compound & system & theory & effective CN of Nb & average length of bonds to Nb [Å] & effective CN of Hf & average length of bonds to Hf [Å] & effective CN of Zr & average length of bonds to Zr [Å] \\
\hline
polar Pca2₁ Hf0.5Zr0.5O2 with cation-site fractions of 6.25% Ba and 12.5% Nb & fully relaxed, single Hf13Zr13Nb4Ba2O64 SQS & r2SCAN+rVV10 & 6.3 & 2.040 & 6.6 & 2.132 & 6.6 & 2.145 \\